Simulation summary

According to PBEsol on HSE06 geometries, the Ga_Si–Feᵢ center in Si (charge 0, spin 3/2, about C3v symmetry, nucleus: Si with 4 Si at 2.35 to 2.36 Å, 4.58 Å from the atom with the most spin, mean of 3 alike) has an integrated spin magnetization in the atom's Voronoi volume of 0.006 electrons.